Simulation summary

Crystal & Space group & Functional & Remark & ΔHf [eV/atom] \\
\hline
ordered Ga0.5Al0.5P0.625As0.375 & Pmm2, no. 25 & PBEsol+D3(BJ) & - & -0.38 \\
SrAuO2 & C2/m & MACE-MPA-0 (machine-learned potential) & - & -1.64 \\
NaAg2AlBr6 (sodium silver aluminum bromide) & Fm-3m, no. 225 & r²SCAN & - & -0.85 \\
BaAgPbGa2 & Imm2 & GGA-PBEsol & doubtful: it relaxed to a cell whose proportions differ from the given one's by over 8% & -0.36 \\
ordered Si0.375Ge0.625 & P-43m, no. 215 & r²SCAN & - & 0.01 \\
Ca2TaO4 & I4/mmm & RPA@r²SCAN & - & -2.96 \\
C12H32N2Se9 & C2, no. 5 & rVV10 & - & -0.07 \\
Cr-Pd compound Cr3Pd & Pm-3n, no. 223 & r²SCAN+rVV10 & - & 0.47 \\
Co3Se2 (cobalt selenide) & Cmcm, no. 63 & PET-OMat-S (machine-learned potential) & - & -0.05 \\
NiSn2P3 (nickel tin phosphide) & Cm, no. 8 & GGA-PBEsol & - & -0.12 \\
Y2PdCu3Ga4 & P-4m2 & AM05 & doubtful: it includes the strain energy of another functional's geometry & -0.54 \\
MgSc3Pt2 & P4/mmm & PET-OMat-S (machine-learned potential) & - & -0.86 \\
BaIrGeO6 & P312 & LDA & doubtful: it includes the strain energy of another functional's geometry & -1.85 \\
GePdS2Te & C2/m, no. 12 & vdW-DF-C09 & doubtful: it includes the strain energy of another functional's geometry & -0.36 \\
SrAu2 & P6/mmm & vdW-DF & - & -0.86 \\
ordered Al0.25In0.75P0.25Sb0.625As0.125 & Cm, no. 8 & PET-OMAD-S (machine-learned potential) & - & -0.12 \\